compound	symmetry	system	theory	remark	ω_max(Γ) [1/cm]
Cd3Zn2Se2Te3	Imm2	-	Stillinger-Weber (force field)	without LO-TO splitting	305
Ag2HfWO6	R-3	-	DFT-r2SCAN	without LO-TO splitting	908
KNaYScS4	P2/m	-	DFT-r2SCAN	without LO-TO splitting	307
Mg2La2Ag2Si3Ge	C2	-	DFT-r2SCAN	without LO-TO splitting	411
rubidium lead cadmium selenide Rb2PbCd2Se4	C2/m	-	DFT-PBEsol	without LO-TO splitting	199
Fe-Ga compound Fe5Ga	Cmmm	under biaxial strain of +1.6% in the (001) plane, other dimensions fixed	DFT-r2SCAN	without LO-TO splitting	284
Ca-Ag compound CaAg2	Imma	biaxial ε∥ = -1.5%, (010) plane	DFT-r2SCAN	without LO-TO splitting	186
Ti2W3	R-3m	+3% biaxial strain in the (0001) plane	DFT-HSE06	without LO-TO splitting	279
cadmium tin sulfide CdSnS2	R-3m	-	DFT-PBEsol	without LO-TO splitting	244
hcp Fe	P63/mmc	+1.5% biaxial strain in the (11-20) plane	PET-OMat-S (machine-learned potential)	without LO-TO splitting	243
Ti-Pt-Pd compound TiPtPd2	P4/mmm	-	vdW-DF2	without LO-TO splitting	184
barium manganese germanide BaMnGe	P4/nmm	-	DFT-r2SCAN	doubtful: this method may have relaxed the cell to another structure than the given one; without LO-TO splitting	206